Calculated properties

formula	space group	functional	remark	result
GaFeO4	P2_1/c	MACE-MPA-0 (machine-learned potential)	not the ground state	wavenumber of the lowest-lying optical phonon at the Brillouin zone centre (negative if imaginary) 109.7 cm⁻¹
SnGe2C	P3m1	DFT-HSE06	-	density of states within about 0.2 eV of the Fermi energy 0.194 states/eV per atom
Zn3Hg3CdS7	R3m	DFT-r2SCAN	-	D_calc 5.834 g cm⁻³; average nearest-neighbour interatomic distance 2.418 Å; unit cell dimension a 4.000 Å; cell length c 69.92 Å; ⟨dNN⟩ (S site, 4-fold coordination) 2.470 Å
FeIr3	Pm-3m	DFT-PBEsol	-	mean atomic volume 13.2 Å³/atom